Calculated properties

ZrTi2VSi4 in Pmmm, P = 5 GPa | GGA-PBEsol | density of states within about 0.2 eV of the Fermi level: 0.564 states/eV per atom
MnFeCoNi in Pmm2 | GGA-PBE (remark: not the ground state) | density of states within about 0.2 eV of the Fermi level: 1.149 states/eV per atom | mean Fermi velocity: 2.361 10⁵ m/s | spin polarisation near the Fermi level: 34.54 % | largest spin moment on one atom: 2.125 μB